Computed values

r²SCAN predicts that TiAu6Al (space group C2/m, no. 12) has an average QTAIM atomic volume of Ti of 10.1 Å^3, an average QTAIM atomic volume of Au of 19.4 Å^3 and an average QTAIM atomic volume of Al of 7.9 Å^3.
r2SCAN+U gives La3GdCu2O8 (space group P4mm, no. 99) an average QTAIM atomic volume of La of 17.7 Å^3, an average QTAIM atomic volume of Gd of 14.3 Å^3, an average QTAIM atomic volume of Cu of 12.2 Å^3 and an average QTAIM atomic volume of O of 13.0 Å^3.
r2SCAN+rVV10 predicts that Sr2HgBi2 (space group Cmc2_1, no. 36) has an average QTAIM atomic volume of Sr of 21.8 Å^3, an average QTAIM atomic volume of Hg of 31.1 Å^3 and an average QTAIM atomic volume of Bi of 49.0 Å^3.
r²SCAN gives YScO3 (space group P6_3/mmc, no. 194) an average QTAIM atomic volume of Y of 12.4 Å^3, an average QTAIM atomic volume of Sc of 9.2 Å^3 and an average QTAIM atomic volume of O of 15.3 Å^3.
r²SCAN gives TiW3 (space group Fm-3m, no. 225) an average QTAIM atomic volume of Ti of 9.5 Å^3 and an average QTAIM atomic volume of W of 17.9 Å^3.
r2SCAN+rVV10 gives Cs6K3AlSb4 (space group P6_3/mmc, no. 194) an average QTAIM atomic volume of Cs of 41.7 Å^3, an average QTAIM atomic volume of K of 24.1 Å^3, an average QTAIM atomic volume of Al of 15.9 Å^3 and an average QTAIM atomic volume of Sb of 63.5 Å^3.
r²SCAN gives Ca5AuSn4 (space group P4/mmm, no. 123) an average QTAIM atomic volume of Ca of 14.9 Å^3, an average QTAIM atomic volume of Au of 33.2 Å^3 and an average QTAIM atomic volume of Sn of 40.5 Å^3.
r²SCAN gives Sc4In3Ga (space group P4/mmm) an average QTAIM atomic volume of Sc of 13.5 Å^3, an average QTAIM atomic volume of In of 30.2 Å^3 and an average QTAIM atomic volume of Ga of 26.4 Å^3.